Simulation summary

Formula & Symmetry & System & Functional & Formation energy [eV per atom] & lab value \\
\hline
ZrTi2Si & P42/n & - & r2SCAN & -0.5 & - \\
AlSi & P2₁/m & spin polarisation off & r2SCAN & 0.0 & - \\
Fe₄Ru₃Ga & R-3m & - & r2SCAN & -0.1 & - \\
ZnSi₂Bi₂ & P2₁/c & - & r2SCAN+rVV10 & 0.1 & - \\
chalcopyrite CdSiAs2 & I-42d & - & r2SCAN+rVV10 & -0.2 & formation enthalpy = -74.5 kJ/mol \\
Sc7Si3 & R-3 & - & r2SCAN & -0.6 & - \\
Na2TcPb & F-43m & - & r2SCAN & 0.4 & - \\
Sr₂ZnSeO₆ & R-3m & - & r2SCAN & -2.0 & - \\
TiWO₄ & P2₁/m & - & r2SCAN & -2.7 & - \\
(NO₂)Zr₂(PO₄)F₆ & I4₁md & - & r2SCAN & -2.7 & - \\
MgZrS₃ & R-3 & - & r2SCAN & -1.7 & - \\
Ra₃SrV₂W₂O₁₂ & R-3 & - & HSE06 & -2.6 & - \\
Hf₃MoN₆ & R3 & - & r2SCAN & -1.4 & - \\
CaAs₂Se₄ & C2 & - & r2SCAN & -0.7 & - \\
Mn₂MoGe & I4/mmm & - & r2SCAN & 0.0 & - \\
Hf₃MoAs₆ & Pmc2₁ & - & r2SCAN+rVV10 & -0.8 & - \\
AuGeN & P6₃mc & - & r2SCAN & 0.0 & - \\
MnFe6Si & Cmmm & - & r2SCAN & -0.1 & - \\
HoCdMnScO₆ & P2₁/c & - & r2SCAN+U & -2.9 & - \\
NbAuSn2 & Imma & - & r2SCAN & 0.0 & - \\
infinite-layer NdNiO₂ & - & - & PBEsol & -2.2 & - \\
CrHf₄N₃ & Pbcm & - & r2SCAN & -1.4 & - \\
LiBe₄P₃ & Cmcm & - & r2SCAN & -0.5 & - \\
Y₃NiHfN₅ & P-1 & - & r2SCAN & -1.6 & - \\